Heusler Co2FeSi / r2SCAN meta-GGA / K0 227 GPa
tetragonal Al1 Cu5 P1 in P4/mmm, #123 / r2SCAN meta-GGA / K0 139 GPa
monoclinic Ni1 Si2 Zr2 in C2/m, #12 / r2SCAN meta-GGA / K0 164 GPa
monoclinic In3 La2 Rh2 in C2/m, #12 / r2SCAN meta-GGA / K0 82 GPa
LaMg3In2 in C2/m / r2SCAN meta-GGA / K0 46 GPa
triclinic Na4NpO4(OH)3·2H2O in P-1, #2 / r2SCAN meta-GGA / K0 36 GPa
tetragonal Mn1 Nb1 Pd2 in P4/mmm, #123 / r2SCAN meta-GGA / K0 163 GPa
monoclinic Al1 K1 Li4 O4 in P21/c, #14 / r2SCAN meta-GGA / K0 68 GPa
cubic Co1 Fe1 Ta1 Zn1 in F-43m, #216 / r2SCAN meta-GGA / K0 168 GPa
tetragonal Al2 B1 Ru2 Sr1 in P4/mmm, #123 / r2SCAN meta-GGA / K0 114 GPa
hexagonal B2 Ir3 Sr1 in P6/mmm, #191 / r2SCAN meta-GGA / K0 235 GPa
tetragonal Nb1 O6 Ta2 in P42/mnm, #136 / r2SCAN meta-GGA / K0 247 GPa
Ni6Rh2Zn in C2/m / r2SCAN meta-GGA / K0 212 GPa
hexagonal B6 Mg2 Nb1 in P6/mmm, #191 / r2SCAN meta-GGA / K0 200 GPa
Sc3PtGa5 in P-62m / r2SCAN meta-GGA / K0 110 GPa
hexagonal Hf1 Sn1 Ti1 in P-62m, #189 / r2SCAN meta-GGA / K0 123 GPa
V4AlSnC2 in P-6m2 / r2SCAN meta-GGA / K0 178 GPa
tetragonal Ag1 Ba2 In3 Zn4 in P-4m2, #115 / r2SCAN meta-GGA / K0 47 GPa
cubic Hf1 In1 Pd2 in Fm-3m, #225 / r2SCAN meta-GGA / K0 160 GPa
rhombohedral In4 Mg1 Pt2 in R-3m, #166 / r2SCAN meta-GGA / K0 71 GPa
triclinic Cu6 F11 O1 in P1, #1 / r2SCAN meta-GGA / K0 95 GPa
hexagonal Al12 Ca2 Pd7 in P-6, #174 / r2SCAN meta-GGA / K0 112 GPa
SrHf(PO4)2 in C2/m / r2SCAN meta-GGA / K0 68 GPa
tetragonal Al1 Ga1 Mn6 in P4/mmm, #123 / r2SCAN meta-GGA / K0 83 GPa